DFT results

[r2SCAN+rVV10 shifted to the HSE06 gap] C18H32O22Y2 [P-1, no. 2]: index of refraction at 36° to the a-axis for a wavelength of 589 nm = 1.60, principal refractive index at 589 nm (axis inclined 31° to c) = 1.76, refractive index at 589 nm in a direction 37° from the b axis = 2.03
[r2SCAN+rVV10 shifted to the HSE06 gap] PuK2Cl5 [Pnma, no. 62]: refractive index for 589 nm light polarised parallel to the a-axis = 1.71, refractive index at 589 nm for light polarized along b = 1.73, index of refraction along c at a wavelength of 589 nm = 1.71
[r2SCAN+rVV10 shifted to the HSE06 gap] TmTl3Sb2Se6 [C2/m, no. 12]: principal refractive index at 589 nm (axis inclined 9° to c) = 4.96, refractive index at 589 nm for light polarized almost perpendicular to the bc plane = 4.96, refractive index at 589 nm for light polarized along b = 5.07
[r2SCAN+rVV10 shifted to the HSE06 gap] Sn2SrCs3Cl9 [P-3m1, no. 164]: index of refraction at 589 nm for light polarized perpendicular to the c-axis = 1.96, index of refraction along c at a wavelength of 589 nm = 1.95
[r2SCAN+rVV10 shifted to the HSE06 gap] GaNaFr2P2 [Ibam, no. 72]: refractive index for 589 nm light polarised parallel to the a-axis = 3.14, refractive index at 589 nm for light polarized along b = 3.07, index of refraction along c at a wavelength of 589 nm = 3.31
[r2SCAN+rVV10 shifted to the HSE06 gap] Cs2Hg2UCl6 [C2/m]: principal refractive index at 589 nm (axis inclined 10° to c) = 1.81, refractive index at 589 nm for light polarized almost perpendicular to the bc plane = 1.84, refractive index at 589 nm for light polarized along b = 1.85
[r2SCAN+rVV10 shifted to the HSE06 gap] Mg4SiTe6 [Cc, no. 9]: index of refraction along c at a wavelength of 589 nm = 2.78, refractive index at 589 nm for light polarized along b = 2.81, n(589 nm) for E ⊥ bc = 2.83
[r2SCAN shifted to the HSE06 gap] CoCu2Sr2O2S2 [I4/mmm, no. 139]: index of refraction at 589 nm for light polarized perpendicular to the c-axis = 2.52, index of refraction along c at a wavelength of 589 nm = 2.53